Computed values

La4STe3 (R-3m) by r2SCAN+SOC -> density of states within about 0.4 eV of the Fermi energy 0.614 states/eV per atom
strontium zinc antimonide (SrZnSb2) (P4/nmm), substitutional Y impurity at the Sr site (Y_Sr), substitution level 1/8 by MS1 (remark: doubtful) -> density of states within about 0.4 eV of the Fermi energy 0.174 states/eV per atom
ScSeTe (Cmcm), substitutional P impurity at the Te site (P_Te), 12.5% P doping by PBEsol -> density of states within about 0.4 eV of the Fermi energy 0.278 states/eV per atom
C2SSiTi4 (P-6m2), substitutional P impurity at the C site (P_C), substitution level 1/8 by OFR2 -> density of states within about 0.4 eV of the Fermi energy 0.412 states/eV per atom
infinite-layer CaCuO2, substitutional W impurity at the Cu site (W_Cu), substitution level 1/8 by r2SCAN -> density of states within about 0.4 eV of the Fermi energy 0.173 states/eV per atom
La6Sb2AsTe3 (P-1), neutral As-on-Sb antisite, 36-atom cell by LDA -> density of states within about 0.4 eV of the Fermi energy 0.400 states/eV per atom
Hf-Pt compound HfPt7 (C2/m), neutral vacant Hf site (Va_Hf), simulation box of 32 atoms by r2SCAN -> density of states within about 0.4 eV of the Fermi energy 0.865 states/eV per atom
Fe-Co-Pt-Ni compound Fe6Co4PtNi (P4mm), substitutional Al impurity at the Co site (Al_Co) (site 3 of 4), 12.5% Al doping by r2SCAN-L -> density of states within about 0.4 eV of the Fermi energy 0.814 states/eV per atom, spin polarisation of the electronic states near the Fermi level -63.85 %, total spin magnetic moment of the cell 47.98 Bohr magnetons, maximum spin magnetic moment on a single atom 3.011 Bohr magnetons
Ti2AlC MAX phase (P63/mmc), Sc substituting for Ti, 25% Sc by MS-PBEl -> density of states within about 0.4 eV of the Fermi energy 0.448 states/eV per atom
Co7NiCu4 (P3m1), Pd substituting for Co (site 4 of 7), 14.3% Pd by WC -> density of states within about 0.4 eV of the Fermi energy 0.805 states/eV per atom, spin polarisation of the electronic states near the Fermi level -44.97 %, total spin magnetic moment of the cell 10.32 Bohr magnetons, maximum spin magnetic moment on a single atom 1.761 Bohr magnetons
A15 Nb3Si, substitutional Ge impurity at the Si site (Ge_Si), substitution level 1/8 by LDA -> density of states within about 0.4 eV of the Fermi energy 1.091 states/eV per atom
Ti3Pt (Pm-3n) by PBEsol -> density of states within about 0.4 eV of the Fermi energy 1.209 states/eV per atom
Hf2MoFe3 (R-3m) by HSE06 (remark: not the ground state) -> density of states within about 0.4 eV of the Fermi energy 0.417 states/eV per atom, spin polarisation of the electronic states near the Fermi level 31.90 %, maximum spin magnetic moment on a single atom 2.917 Bohr magnetons
HfTiZnGa (I-4m2), neutral Hf vacancy, 32-atom cell by MS1 -> density of states within about 0.4 eV of the Fermi energy 0.738 states/eV per atom
niobium vanadium nitride (Nb3V2N5) (P-6m2), substitutional O impurity at the N site (O_N) (next to 3 Nb and 3 V), substitution level 1/20 by r2SCAN+D3(BJ) -> density of states within about 0.4 eV of the Fermi energy 0.134 states/eV per atom
V-Mo-Al compound V2MoAl (P42/mmc), substitutional Re impurity at the Mo site (Re_Mo), substitution level 1/8 by HSE06 -> density of states within about 0.4 eV of the Fermi energy 0.695 states/eV per atom